Computed values

ordered Mg<sub>0.2</sub>Cd<sub>0.4</sub>Hg<sub>0.4</sub>Se (I-4m2, no. 119) (+0.8% (001) biaxial strain) was studied in PET-OMAD-S (machine-learned potential), where its average volume per atom equals 28.1 Å³ per atom.